crystal; system; functional; height of the boron atom over the uppermost atoms of the pristine surface [Å]; nearest-neighbor B–Rh distance [Å]; q_Bader(B) [e]
barrier-top configuration for B diffusion into stepped Rh(211); between the most favorable site in the first 2.15 Å below the surface and the most favorable one 2.15–4.3 Å down, 1.4 B atoms/nm²; rev-vdW-DF2; -3.21; 1.88; 0.65